MnFe2O5 [C2/c] was studied in r2SCAN+U, where its formation energy equals -1.74 eV/atom.
Within HSE06, AgCl$_{2}$Li [R$\bar{3}$m] is found to have a theoretical band gap of 4.11 eV.
Within r2SCAN, ErScZr2Ru4 [No. 123] is found to have a formation energy of -0.66 eV/atom.
BBeSc [P6$_{3}$/mmc] was studied in r2SCAN+rVV10, where its density equals 3.10 g/cm³, its energy above competing phases equals 136 meV/atom, its cohesive energy equals 5.20 eV/atom and its states at Fermi level equals 0.37 per eV per atom.